Ta2N in P-31m, V_N–O complex, most stable of the nonequivalent N vacancy sites, O neighboring 6 Ta; r2SCAN meta-GGA (remark: rough, from a coarse k-mesh); Ω_rel 0.7 Å^3
the aqueous reaction HF + SiF(CH2SiH3)3 → SiH3(CH3) + SiF2(CH2SiH3)2, undissociated molecules at 1 mol/L in pure water, no explicit solvent; ωB97M-V/SMD//B3LYP-D4 (remark: checked against only a few measurements; the continuum hydrates HF too weakly); Gibbs free energy of reaction at 25 °C -131.1 kJ mol⁻¹; ΔE_rxn (electronic) -123.4 kJ mol⁻¹
HfO2 (Pbcn, SG 60) with aluminum at 6.25% of cation sites, charge neutrality being kept by oxygen vacancies at 1.56% of oxygen sites, in-plane lattice fixed to the polar phase's (111) plane at +1% biaxial strain, most stable orientation of this phase, one Hf30Al2O63 special quasirandom structure; DFT (PBEsol) (remark: not checked against measurements); energy relative to the polar orthorhombic Pca2_1 film 42.8 meV per formula unit
RhSi in Pnma, (010) surface, axes: 5.6 × 3.1 × 6.4 Å; RPBE//rev-vdW-DF2 (remark: not checked against measurements); electron work function 4.64 eV
CoSi2 in Fm-3m, substrate-free layer, 0.61 nm thick, parallel to the (111) plane, 6 atomic planes, both sides ending in Si 0.77 Å above the adjacent Co plane as cut, ordered F overlayer adsorbed on the upper side at 8.2 atoms nm⁻², current in the [1-21] direction at 300 K; PBEsol on rescaled r²SCAN geometries (remark: not checked against measurements); ballistic conductance per unit width 4.39 G₀/nm; area-normalized ballistic conductance 0.555 ×10¹⁵ S/m²; area-normalized ballistic conductance relative to bulk 0.677; relative conductivity σ/σ_bulk (constant-τ approximation, same τ for both) 0.630; fraction of the adsorbate-free film's ballistic conductance along the same lattice direction 0.538
HfSiSe in P4/nmm, relaxed using the r2SCAN functional; LAK; areal ballistic conductance for transport normal to the (001) plane 0.0753 ×10¹⁵ S/m²; areal ballistic conductance for transport normal to the (100) plane 0.304 ×10¹⁵ S/m²; areal ballistic conductance for transport normal to the (110) plane 0.276 ×10¹⁵ S/m²; areal ballistic conductance for transport normal to the (101) plane 0.288 ×10¹⁵ S/m²; areal ballistic conductance for transport normal to the (111) plane 0.269 ×10¹⁵ S/m²
a-SiO2 (4.1 OH/nm²), N atom (in a molecule with no bond to the surface; bonded to 2 C and Ta; accepting an H bond from O) of intact adsorbed Ta(NMe2)5, adsorbed at a surface density of 0.69 × 10¹⁴ per cm²; r²SCAN on r²SCAN+rVV10 geometries (remark: one small patch, and a learned potential made the glass; the surface is metastable, as it has a lower form; at best metastable, as a reacted form is lower); ground-state q_Bader(N) -1.28 e; final-state Bader charge of N, including the core-hole charge -1.20 e; adsorbate Bader electron gain in the core-hole state (overstates charge transfer) 0.10
Cu(111) bearing 4.6 terrace Cl per nm², etch step *CuCl + *Cl → CuCl2(g) (the Cu is an adatom, and takes Cl from the terrace), 0.88 nm² slab cell; r²SCAN+rVV10 (remark: not checked against measurements); surface reaction energy before product desorption -0.32 eV
H-passivated 4H-SiC(0001) with one H atom per top-layer Si, reaction Si-H* + MoO2Cl2 → Si-Cl* + MoHO2Cl, in-plane cell area 0.98 nm²; rev-vdW-DF2//r²SCAN+rVV10 (remark: not checked against measurements; on the hexagonally stacked one of this polytype's two terraces); energy of the adsorbed products relative to the separated reactants 0.18 eV; energy of the separated products relative to the separated reactants 0.40 eV; by-product desorption energy 0.23 eV
aqueous cleavage of the Si-Si bond of SiH-Si under the dimer of a nine-atom cage cut from Si(100) and capped with H (a cluster model of silicon) by F⁻, extra explicit H2O: 3, etchant: 1 mol/L, pathway: direct, no adduct; ωB97M-V/C-PCM//B3LYP-D4 (remark: this method missed its lab check); free energy of the pre-reaction complex with respect to the isolated reactants at 25 °C 39.4 kJ mol⁻¹; free energy of TS1 (forming Si-F, breaking Si-Si) relative to isolated reactants at 25 °C 93.7 kJ mol⁻¹; G(intermediate) − G(separated reactants) at 25 °C (bond broken, new group on the center) 77.4 kJ mol⁻¹; relative Gibbs energy of TS2 (hydrogen transfer, 25 °C, separated reactants as zero) 117.2 kJ mol⁻¹; ΔG of the product complex vs. separated reactants (25 °C) -24.9 kJ mol⁻¹
AlN(0001):H, reaction GaH(g) + H* → GaH2* (insertion in a surface bond) at a surface Al atom, 75% H coverage of the top-layer atoms, lateral cell area 1.00 nm²; RPBE//r²SCAN+rVV10 (remark: not checked against measurements); forward reaction barrier from the adsorbed state 1.23 eV; E_TS − E(separated reactants) -0.88 eV; reverse activation barrier E_a(rev) 1.22 eV
diamond (C), Pb_{C} center; r2SCAN meta-GGA; unpaired-spin count for q = +1 1; unpaired-spin count for q = 0 0.0; local magnetic moment on the Pb atom in charge state +1, within its PAW sphere 0.12 μB